DFT results

1. InPt2Zr2 (P4/mbm, #127): DFT-r2SCAN heat of formation -1.05 eV/atom
2. GaRh2BaAs (I4mm, #107): DFT-r2SCAN heat of formation -0.88 eV/atom
3. Ta6Al7 (R-3m): DFT-r2SCAN heat of formation -0.31 eV/atom
4. C18H24F12N8NiP2 (P-1, #2): r²SCAN+rVV10 heat of formation -0.69 eV/atom
5. La2Pd6SbP (Pmmn): DFT-r2SCAN heat of formation -0.87 eV/atom
6. Cu3CoLa2As4 (P-4m2, #115): DFT-r2SCAN heat of formation -0.70 eV/atom
7. In8Au3Sr3 (C2/m, #12): DFT-r2SCAN heat of formation -0.54 eV/atom
8. Ruddlesden-Popper Co3Nd4O10 (P21/c, #14): r²SCAN+U heat of formation -2.69 eV/atom
9. SnP4O12 (Pbcn, #60): DFT-r2SCAN heat of formation -2.17 eV/atom
10. Fe4MnHf5 (P4/mmm, #123): DFT-r2SCAN heat of formation -0.11 eV/atom
11. Rb2SiTe3 (C2/m): r²SCAN+rVV10 heat of formation -0.79 eV/atom
12. Ni15Mg2Y2 (R-3m, #166): DFT-r2SCAN heat of formation -0.19 eV/atom